The (001) surface of In2S3 (I41/amd) (ending in 2 S over 2 In, 2 S and In) was studied in r²SCAN, where its γ<sub>surf</sub> equals 0.26 J m⁻².
a rhombohedral LaGaO<sub>3</sub>(11-20) slab (R-3c) (2 O termination above O) was studied in r²SCAN, where its γ<sub>surf</sub> equals 1.25 J m⁻².
Within r²SCAN, a B2 TiPt(310) slab (TiPt termination above TiPt) is found to have a γ<sub>surf</sub> of 1.66 J m⁻².
Within r²SCAN, the (310) surface of Ti2In5 (P4/mbm) (ending in In over Ti) is found to have a γ<sub>surf</sub> of 1.02 J m⁻².
an Y<sub>3</sub>Zn<sub>4</sub>Ga<sub>4</sub>(100) slab (Immm) (Y<sub>3</sub>Zn<sub>4</sub>Ga<sub>4</sub> termination above Y<sub>3</sub>Zn<sub>4</sub>Ga<sub>4</sub>) was studied in r²SCAN, where its γ<sub>surf</sub> equals 1.48 J m⁻².
a TlDyTe<sub>2</sub>(01-12) slab (R-3m) (Te termination above TlDy) was studied in r²SCAN+rVV10, where its γ<sub>surf</sub> equals 0.61 J m⁻².
Within r²SCAN, a D03 Cu<sub>3</sub>Al(110) slab (Cu<sub>3</sub>Al termination above Cu<sub>3</sub>Al) is found to have a γ<sub>surf</sub> of 1.59 J m⁻².
The (100) surface of Se2S (C2) (ending in Se over S) was studied in r²SCAN+rVV10, where its γ<sub>surf</sub> equals 0.18 J m⁻².
Within r²SCAN, a ZnGeF<sub>6</sub>(0001) slab (R-3) (a half layer of Zn termination above 3 F) is found to have a γ<sub>surf</sub> of 0.65 J m⁻².
a Ta<sub>6</sub>Zn<sub>7</sub>(10-11) slab (R-3m) (a half layer of Zn termination above 2 Zn) was studied in r²SCAN, where its γ<sub>surf</sub> equals 2.43 J m⁻².
The (110) surface plane of SbO(PO<sub>4</sub>) (C2/c) (O termination above P) was studied in r²SCAN, where its γ<sub>surf</sub> equals 1.02 J m⁻².
orthorhombic cadmium sulphate(010) surface (Cmcm, orthorhombic) (outermost layer 2 O, subsurface S) was studied in r²SCAN, where its γ<sub>surf</sub> equals 0.61 J m⁻².
a TiV<sub>2</sub>N(100) slab (P4/nmm) (TiV<sub>2</sub>N termination above TiV<sub>2</sub>N) was studied in r²SCAN, where its γ<sub>surf</sub> equals 2.70 J m⁻².
a Mg<sub>2</sub>Ir<sub>2</sub>Ge(011) slab (Immm) (a half layer of Ge termination above Ir) was studied in r²SCAN, where its γ<sub>surf</sub> equals 1.65 J m⁻².
a CoMn(PO<sub>4</sub>)<sub>2</sub>(010) slab (P2<sub>1</sub>/m) (2 O termination above CoMnP<sub>2</sub>O<sub>4</sub>) was studied in r²SCAN+U, where its γ<sub>surf</sub> equals 0.39 J m⁻².
The (10-11) surface of SnGeTe2 (R-3m) (ending in half a plane of Sn over Te) was studied in r²SCAN+rVV10, where its γ<sub>surf</sub> equals 0.39 J m⁻².
Within r²SCAN+rVV10, a Ruddlesden-Popper Rb<sub>2</sub>CdCl<sub>4</sub>(101) slab (a half layer of Cl termination above Rb) is found to have a γ<sub>surf</sub> of 0.30 J m⁻².
a Mg<sub>2</sub>Nb<sub>2</sub>O<sub>7</sub>(110) slab (C2/m) (O termination above O and Mg) was studied in r²SCAN, where its γ<sub>surf</sub> equals 0.96 J m⁻².
a UCo(100) slab (I2<sub>1</sub>3) (Co termination above U) was studied in r²SCAN, where its γ<sub>surf</sub> equals 2.41 J m⁻².
The (010) surface of Ba5P4 (Pnma) (ending in P over 2 Ba) was studied in r²SCAN+rVV10, where its γ<sub>surf</sub> equals 0.78 J m⁻².
Within r²SCAN, a t-LaNbO<sub>4</sub>(101) slab (LaO termination above O) is found to have a γ<sub>surf</sub> of 1.03 J m⁻².
a NaHoSe<sub>2</sub>(0001) slab (R-3m) (a half layer of Na termination above Se) was studied in r²SCAN+rVV10, where its γ<sub>surf</sub> equals 0.62 J m⁻².
a Ca<sub>5</sub>AuZn<sub>2</sub>(110) slab (I4/mcm) (a half layer of Ca<sub>2</sub>Au<sub>2</sub> termination above 2 Ca) was studied in r²SCAN, where its γ<sub>surf</sub> equals 0.75 J m⁻².
a Zr<sub>6</sub>TiBi<sub>2</sub>(10-10) slab (P-62m) (Zr termination above Bi) was studied in r²SCAN, where its γ<sub>surf</sub> equals 1.26 J m⁻².
Within r²SCAN, the (110) surface of NaAuO2 (Cmcm) (ending in Na over 2 O) is found to have a γ<sub>surf</sub> of 0.24 J m⁻².
Within r²SCAN, a Cs<sub>2</sub>KRh(CN)<sub>6</sub>(10-1) slab (P2<sub>1</sub>/c) (N termination above CN and CN) is found to have a γ<sub>surf</sub> of 0.22 J m⁻².
Within r²SCAN, a La<sub>2</sub>Cu<sub>2</sub>P<sub>3</sub>(010) slab (C2/m) (La<sub>2</sub>Cu<sub>2</sub>P<sub>3</sub> termination above La<sub>2</sub>Cu<sub>2</sub>P<sub>3</sub>) is found to have a γ<sub>surf</sub> of 1.14 J m⁻².
The (0001) surface of Ga3AlO6 (R-3) (ending in Ga over 3 O and Al) was studied in r²SCAN, where its γ<sub>surf</sub> equals 1.14 J m⁻².
Within r²SCAN+rVV10, a HgCd<sub>4</sub>S<sub>5</sub>(11-20) slab (R3m) (HgCd<sub>4</sub>S<sub>5</sub> termination above HgCd<sub>4</sub>S<sub>5</sub>) is found to have a γ<sub>surf</sub> of 0.54 J m⁻².
a Sr<sub>2</sub>SnS<sub>4</sub>(110) slab (Ama2) (S termination above 3 S) was studied in r²SCAN+rVV10, where its γ<sub>surf</sub> equals 0.47 J m⁻².
Within r²SCAN, the (011) surface of Ba2YCu2CoO7 (Pmmm) (ending in half a plane of O over CuO) is found to have a γ<sub>surf</sub> of 1.01 J m⁻².
a wurtz-stannite Li<sub>2</sub>CdSiS<sub>4</sub>(110) slab (Cd termination above S) was studied in r²SCAN, where its γ<sub>surf</sub> equals 0.35 J m⁻².